First-principles data

r²SCAN predicts that Al3B5N8 (P3m1) has a density of states within about 0.4 eV of the Fermi level of 0.163 states/eV per atom.
PBEsol gives cubic MnPtNi6 (Fm-3m) (+0.75% uniaxial strain along [001]) a density of 11.03 g/cm³, a mean distance to the nearest neighbour of 2.512 Å, a shortest distance from Ni to its first shell of neighbours of 2.512 Å, a longest distance from Ni to its first shell of neighbours of 2.525 Å and a mean transverse strain of -0.272 %.
PBE gives cubic MgZnSc4N4F4 (F-43m) a formation energy of -2.09 eV per atom.
PBE predicts that orthorhombic CsRbSiBrI5 (Imm2) (+1.6% biaxial strain in the (001) plane) (remark: doubtful) has a hole mass (harmonic mean over directions) of 0.942 m_e.
PBEsol predicts that rhombohedral perovskite lanthanum aluminate has a lattice constant a of 5.353 Å, a lattice constant c of 13.04 Å, a density of 6.583 g/cm³, a mean distance to the nearest neighbour of 2.016 Å and a shortest distance from Al to another atom of 1.899 Å. Experiment gives it a = 3.792 Å (pseudocubic perovskite, single crystal, pseudocubic cell) and a density of 6.532 g/cm³ (perovskite, from unit-cell volume).
Stillinger-Weber (force field) gives trigonal CdZn3S3Se (P3m1) (+4.5% biaxial strain in the (0001) plane) an energy relative to the unstrained cell of 38.62 meV/atom and a mean in-plane stress, positive in tension of 6.160 GPa.
PBEsol predicts that pyrochlore lutetium pyrogermanate has a Poisson's ratio (Hill average) of 0.258, a longitudinal speed of sound in a polycrystal of 6.664 km/s, a transverse speed of sound in a polycrystal of 3.808 km/s and an elastic Debye temperature of 570.8 K.
PET-OMat-S (machine-learned potential) gives ZrCoNiSi2 (I-4m2) an elastic constant C44 of 94.49 GPa.
optB88-vdW gives ScInGaN3 (Imm2) (+2.4% biaxial strain in the (001) plane, other dimensions held) an energy relative to the unstrained cell of 14.20 meV/atom and a mean in-plane stress, positive in tension of 6.318 GPa.
SevenNet-0 (machine-learned potential) gives rhombohedral BaAl2SnO6 (R32) a formation energy of -2.33 eV per atom.
PBE predicts that hexagonal LaNiAl (P-62m) (on the lattice of LaNiZn) has a calculated band gap of 0.00 eV. As measured, unstrained LaNiAl (phase not stated) has a band gap of 0 eV (a metal, no gap).
r²SCAN predicts that orthorhombic NbCoCu (Imma) (+2.4% uniaxial strain along [001], other dimensions held) has a mean distance to the nearest neighbour of 2.531 Å, a shortest distance from Nb to its first shell of neighbours of 2.811 Å and a longest distance from Nb to its first shell of neighbours of 2.995 Å.